Cd2SiS4 (#82), carriers: both by PBEsol, with the gap widened to HSE06's → ε∞ (scissor-corrected to the HSE06 gap) 5.2, static permittivity εs (HSE06-corrected band gap) 8.7
CaAs2O6 (#162) by PBEsol, with the gap widened to HSE06's → ε∞ (scissor-corrected to the HSE06 gap) 3.2, static permittivity εs (HSE06-corrected band gap) 10.0
AlGeO3 (P-31m) by PBEsol, with the gap widened to HSE06's → ε∞ (scissor-corrected to the HSE06 gap) 3.2, static permittivity εs (HSE06-corrected band gap) 7.9
SnBeAg2S4 (#121) by PBEsol, with the gap widened to HSE06's → ε∞ (scissor-corrected to the HSE06 gap) 6.9, static permittivity εs (HSE06-corrected band gap) 10.2
Ag2GeS3 (Cc) by PBEsol, with the gap widened to HSE06's → ε∞ (scissor-corrected to the HSE06 gap) 6.6, static permittivity εs (HSE06-corrected band gap) 10.1
chalcopyrite ZnSiAs2 by PBEsol, with the gap widened to HSE06's → ε∞ (scissor-corrected to the HSE06 gap) 10.9, static permittivity εs (HSE06-corrected band gap) 12.5
InAl3P4 (P-43m), carriers: holes by PBEsol, with the gap widened to HSE06's → ε∞ (scissor-corrected to the HSE06 gap) 7.9, static permittivity εs (HSE06-corrected band gap) 10.2
BeHgSe2 (#122) by PBEsol, with the gap widened to HSE06's → ε∞ (scissor-corrected to the HSE06 gap) 7.5, static permittivity εs (HSE06-corrected band gap) 14.4